formula  theory  nearest surface Si distance from adsorbate N [angstrom]  shortest silicon-silicon bond from adsorbate to surface [angstrom]  adsorbate C–C bond length [angstrom]  max. C-N bond length (adsorbate) [angstrom]  C-O bond length of the adsorbed species [angstrom]  O-Si bond length of the adsorbed species [angstrom]
SiCl<sub>2</sub>OCH(CH<sub>2</sub>N(CH<sub>3</sub>)<sub>2</sub>)(CH<sub>3</sub>) fragment on the NiSi<sub>2</sub>(111) surface terminated by Si  rev-vdW-DF2  2.17  2.36  1.52  1.50  1.44  1.66